DFT results

Q: What does RPBE//rev-vdW-DF2 give for Ti(CH3)Cl3* → Ti(CH2)Cl3* + H* on Si-terminated C54-TiSi2(111) with 17.6 Ti/nm² preadsorbed (slab area 1.36 × 10⁻¹⁴ cm² per cell) (remark: the program warned about an electronic state; it may split as it lands)?
A: The activation energy from the adsorbed reactant is 0.44 eV.

Q: What does r2SCAN+rVV10//rev-vdW-DF2 give for the reaction MoHCp(CO)3* → MoCp(CO)3* + H* on Mo(110) precovered with 1.7 (Cp) per nm² (slab area 1.75 × 10⁻¹⁴ cm² per cell) (remark: the same calculation in rev-vdW-DF2 missed its lab check on clean surfaces' barriers; an adsorbed state may be short-lived; it may split as it lands)?
A: The activation energy from the adsorbed reactant is 0.00 eV.

Task: estimate the optB88-vdW//rev-vdW-DF2 result for the reaction Ir(EtCp)(CO)2* → Ir(cyclo[C(CHCH3)CHCHCHCH])(CO)2* + H* on Ir(111) (remark: the same calculation in rev-vdW-DF2 missed its lab check; an adsorbate's ring lies on the surface, and has nearly left its metal).
Answer: activation energy from the adsorbed reactant 0.59 eV

Task: estimate the RPBE//rev-vdW-DF2 result for Al(CH3)2Cl(ads) → Al(CH3)2(ads) + Cl(ads) on Al-terminated RuAl(100), acac-precovered at 2.5 nm⁻² (1.61 nm² cell, acac: acetylacetonate) (remark: the saddle has no imaginary mode on a rigid slab).
Answer: activation energy from the adsorbed reactant 0.87 eV

Q: What does optB88-vdW//rev-vdW-DF2 give for the reaction Al(CH3CH(CH2)CH3)(Cp)* → Al(CH3CH(CH2)CH3)* + (Cp)* on Al/Cu-terminated θ-CuAl2(101) (remark: the same calculation in rev-vdW-DF2 missed its lab check)?
A: The activation energy from the adsorbed reactant is 0.28 eV.

Q: What does RPBE//rev-vdW-DF2 give for the reaction SiH3OC(CH3)(CHC(CH3)(O))* → SiH2OC(CH3)(CHC(CH3)(O))* + H* on Ni/Si-terminated NiSi(010) (axes b < a < c) (remark: a lower, chelated state may have been missed; the barrier may be too low, as DFT didn't follow the whole path)?
A: The activation energy from the adsorbed reactant is 0.15 eV.

Task: estimate the RPBE//rev-vdW-DF2 result for the reaction Rh(acac)(cod)* → Rh(CH3C(O)CHC(CH2)O)(cod)* + H* on Rh(211) (acac: acetylacetonate, cod: 1,5-cyclooctadiene).
Answer: activation energy from the adsorbed reactant 0.58 eV and E_a,app (from the gas-phase reactant) 0.42 eV

Q: What does r2SCAN+rVV10//rev-vdW-DF2 give for Al(CH3)Cl2* → Al(CH3)Cl* + Cl* on the Al-terminated NiAl(100) surface (remark: the same calculation in rev-vdW-DF2 missed its lab check)?
A: The activation energy from the adsorbed reactant is 0.31 eV and the E_a,app (from the gas-phase reactant) is -2.44 eV.